Calculated properties

crystal, case, functional, remark, quadrupole coupling C_Q of ¹⁷O [MHz]
InGaZnO₄ in the amorphous phase, "O atom (bonded to 2 In, 1 Ga and 1 Zn; 3.02 Å from the defect) at an O vacancy holding one H (charge -1; as H on metal; the missing O was bonded to 1 Ga and 3 Zn; nearest metals Zn at 1.8 Å, Zn at 1.9 Å, Zn at 2.0 Å, Ga at 3.0 Å and In at 3.3 Å)", LAK on r2SCAN geometries, "such values missed their lab check; a learned potential made the glass; it may ionize in a larger cell; metals trap two of the electrons, and in HSE06 such forms are almost never as stable as charge +1", -1.62